With r2SCAN+rVV10, we obtain for t-PbTiO$_3$ with V_O at the 180° DW on (100) (film lattice parameters a and b pinned to SrTiO$_3$, defect charge +2, on site (0.5, 0, 0.5) of the non-polar prototype cell, one defect in every 65 Å² of wall plane) (remark: not checked against measurements; uncorrected for its images' field, which can attract the wall) an energy of attraction between the defect and the domain wall (negative if they repel) of 0.235 eV and an absolute domain-to-domain energy difference of the defect of 0.000 eV.
Calculations on the reaction N(CH3)2* + N2H4* → HN(CH3)2* + NH2NH* on N-terminated ε-TaN(10-11) with optB88-vdW//rev-vdW-DF2 (remark: the same calculation in rev-vdW-DF2 missed its lab check) yield an activation barrier with respect to the separately adsorbed reactants of 0.35 eV.
Calculations on a Ga atom (bonded to 3 N at 1.87 Å; 2.4 Å from the defect's centre; 5.9 Å into the Al0.25Ga0.75N from the interface at the Ga face (0001) of Al0.25Ga0.75N) at an N vacancy (charge +3; 6.1 Å into the Al0.25Ga0.75N from the interface at the N face (000-1) of Al0.25Ga0.75N) in a stack of Al$_2$O$_3$/Al$_{0.25}$Ga$_{0.75}$N(0001) with HSE06 ΔSCF (remark: atoms' shifts narrowly missed their lab check; one small model of the interface; the glass has partly ordered) yield a Ga 2p core-level shift relative to the same atom in the defect-free structure of 2.02 eV.
Calculations on the band of the O-H stretch of hydrogen-bonded OH bonded to two Hf (3 modes per cell) on HfO$_2$($\bar{1}$11) (monoclinic, hydroxylated, terminal OH 2.3/nm², bridging OH 2.3/nm²) (1.3 nm² supercell) with DFT (PBEsol) yield a mean length of the bonds involved in the stretch of 1.030 Å.